{"formula": "Ti3Ge2", "sg": "P4/mbm", "case": "(201) surface", "xc": "PBEsol", "specific surface energy [J m⁻²]": 2.00}
{"formula": "Mg4PtCu", "sg": "I422", "case": "(332) slab", "xc": "r2SCAN", "specific surface energy [J m⁻²]": 1.13}
{"formula": "MgCdGe2P4", "sg": "I-4", "case": "(105) surface", "xc": "r2SCAN", "remark": "may be polar", "specific surface energy [J m⁻²]": 0.89}
{"formula": "Bi3AsTe6", "sg": "R3m", "case": "(0001) surface", "xc": "r2SCAN", "specific surface energy [J m⁻²]": 0.05}
{"formula": "CuPSe", "sg": "Pnma", "case": "(010) slab", "xc": "PBEsol", "specific surface energy [J m⁻²]": 0.45}
{"formula": "SrCaP2", "sg": "P-62m", "case": "(10-11) slab", "xc": "r2SCAN", "specific surface energy [J m⁻²]": 0.86}
{"formula": "CaV3O8", "sg": "C2/m", "case": "(001) surface", "xc": "r2SCAN+U", "specific surface energy [J m⁻²]": 0.65}
{"formula": "Ta4Nb4Mo", "sg": "I4/mmm", "case": "(310) slab", "xc": "r2SCAN", "specific surface energy [J m⁻²]": 2.69}
{"formula": "Co5SiB2", "sg": "I4/mcm", "case": "(310) slab", "xc": "r2SCAN", "specific surface energy [J m⁻²]": 2.59}
{"formula": "PbTiO3", "sg": "Amm2", "case": "(013) slab", "xc": "r2SCAN", "specific surface energy [J m⁻²]": 0.86}
{"formula": "ScNbB3", "sg": "Cmcm", "case": "(130) slab", "xc": "r2SCAN", "specific surface energy [J m⁻²]": 3.24}
{"formula": "G-phase Hf6Co7Al16", "case": "(331) slab", "xc": "r2SCAN+rVV10", "specific surface energy [J m⁻²]": 2.36}
{"formula": "Ag2GaBSe4", "sg": "I-4", "case": "(101) slab", "xc": "r2SCAN", "specific surface energy [J m⁻²]": 0.29}
{"formula": "Ag4HgGe2S7", "sg": "Cc", "case": "(110) slab", "xc": "r2SCAN+rVV10", "specific surface energy [J m⁻²]": 0.43}
{"formula": "Ta5Ru6Rh", "sg": "Immm", "case": "(100) slab", "xc": "r2SCAN", "specific surface energy [J m⁻²]": 2.75}
{"formula": "CaZn2F6", "sg": "P-31m", "case": "(11-22) surface", "xc": "r2SCAN", "specific surface energy [J m⁻²]": 0.64}
{"formula": "Cu5Ga9Se16", "sg": "P-4m2", "case": "(100) slab", "xc": "r2SCAN", "remark": "may be polar", "specific surface energy [J m⁻²]": 0.54}
{"formula": "Y2Co7", "sg": "R-3m", "case": "(0001) slab, alt. termination", "xc": "r2SCAN", "specific surface energy [J m⁻²]": 1.66}
{"formula": "LaNiCuSn2", "sg": "P4/nmm", "case": "(111) slab, ISPIN = 1", "xc": "r2SCAN", "specific surface energy [J m⁻²]": 1.14}
{"formula": "ScFeCo2", "sg": "R-3m", "case": "(11-20) slab", "xc": "r2SCAN", "specific surface energy [J m⁻²]": 2.30}
{"formula": "CuInSeS", "sg": "I212121", "case": "(101) slab", "xc": "r2SCAN+rVV10", "specific surface energy [J m⁻²]": 0.62}
{"formula": "Ba4Si2Te5Se3", "sg": "P1", "case": "(101) slab", "xc": "r2SCAN+rVV10", "specific surface energy [J m⁻²]": 0.37}
{"formula": "EuPd2Al3", "sg": "P6/mmm", "case": "(11-20) slab", "xc": "r2SCAN", "specific surface energy [J m⁻²]": 1.29}
{"formula": "NaTbO2", "sg": "R-3m", "case": "(10-14) slab", "xc": "r2SCAN", "specific surface energy [J m⁻²]": 0.82}
{"formula": "Th5AsS4", "sg": "Immm", "case": "(010) slab", "xc": "PBEsol", "specific surface energy [J m⁻²]": 0.95}
{"formula": "In17WMo3O36", "sg": "P1", "case": "(01-2) surface", "xc": "r2SCAN", "remark": "may be polar", "specific surface energy [J m⁻²]": 0.99}
{"formula": "Ag4TeS5", "sg": "I4/m", "case": "(112) surface", "xc": "r2SCAN", "specific surface energy [J m⁻²]": 0.39}
{"formula": "V4AlC3 MAX phase", "case": "(10-12) slab", "xc": "r2SCAN", "specific surface energy [J m⁻²]": 2.37}
{"formula": "Li3Mg5PbBi3", "sg": "R3m", "case": "(11-20) surface", "xc": "r2SCAN", "specific surface energy [J m⁻²]": 0.52}
{"formula": "Li12Ag6In", "sg": "R-3", "case": "(10-10) slab", "xc": "r2SCAN", "specific surface energy [J m⁻²]": 0.69}
{"formula": "Ta4W", "sg": "I4/m", "case": "(231) slab", "xc": "PBEsol", "specific surface energy [J m⁻²]": 2.99}
{"formula": "wurtzite-derived BeSiN2", "case": "(210) slab", "xc": "r2SCAN", "remark": "may be polar", "specific surface energy [J m⁻²]": 2.79}